Simulation summary

| Formula | Symmetry | Theory | Magnetization M [Bohr magnetons per atom] |
|---|---|---|---|
| tetragonal Pd₄MnMg₃ | P4/mmm | DFT-r2SCAN | 0.00 |
| tetragonal PdFe₄Zr₅ | P4/mmm | DFT-r2SCAN | 0.00 |
| monoclinic Ra₂CuP₂O₈ | C2/m | DFT-r2SCAN | 0.00 |
| BaCa4 | R-3m | DFT-r2SCAN | 0.00 |
| Cs2AgHgCl6 | I4/mmm | r²SCAN+rVV10 | 0.00 |
| tetragonal Mn₂CeSi₂ | I4/mmm | DFT-r2SCAN | 0.21 |
| orthorhombic Rh₄Fe₃V | Pmma | DFT-r2SCAN | 1.42 |
| rhombohedral TiCe₃K₃Se₈ | R3̄m | r²SCAN+rVV10 | 0.20 |
| monoclinic Pu₂NaCs₃I₉ | C2/m | r²SCAN+U | 0.73 |
| monoclinic PtLa₂Si₂ | C2/m | DFT-r2SCAN | 0.05 |
| trigonal Cr₃GaTe₆ | P3m1 | r²SCAN+rVV10 | 0.89 |
| triclinic RuTl₂Br₂F₄ | P1̄ | DFT-r2SCAN | 0.00 |
| CrFe2CoP2 | Pmc21 | DFT-r2SCAN | 0.00 |
| tetragonal In₂PdCo | P4/mmm | DFT-r2SCAN | 0.32 |
| cubic RuCrV₆ | Pm3̄ | DFT-r2SCAN | 0.00 |
| Y3CoRh | P21/m | DFT-r2SCAN | 0.00 |
| trigonal V₂MnRaLi₂O₈ | P3̄ | r²SCAN+U | 0.00 |
| cubic Pt₂Mn₂O₇ | Fd3̄m | r²SCAN+U | 0.73 |
| cubic Al₂Ce | Fd3̄m | DFT-r2SCAN | 0.36 |
| monoclinic Rh₄Sc₇Y₃ | C2/m | DFT-r2SCAN | 0.00 |
| tetragonal In₂AgCo₂Sc₅ | P4/mbm | DFT-r2SCAN | 0.00 |
| tetragonal Pt₃Ni | P4/mmm | DFT-r2SCAN | 0.51 |
| cubic Fe₈Sr₇BaO₂₄ | Pm3̄m | r²SCAN+U | 0.80 |
| tetragonal CoFeTi₄ | P4/mmm | DFT-r2SCAN | 0.19 |
| monoclinic CrZnKTe₃ | P2₁/m | r²SCAN+rVV10 | 0.50 |
| triclinic C₁₄H₂₀CuN₄O₁₂Zn | P1̄ | r²SCAN+rVV10 | 0.02 |
| monoclinic IrSnCa₂O₆ | P2₁/c | DFT-r2SCAN | 0.00 |
| hexagonal Ni₁₂Ce₂As₇ | P6̄ | DFT-r2SCAN | 0.09 |
| monoclinic Zn₂CuY₈ | C2/m | DFT-r2SCAN | 0.07 |
| LaNpN2Te | Cmcm | DFT-r2SCAN | 0.40 |
| rhombohedral PuScLi₂O₆ | R3 | DFT-r2SCAN | 0.00 |
| tetragonal FeNb₃Ta₄ | P4/mmm | DFT-r2SCAN | 0.10 |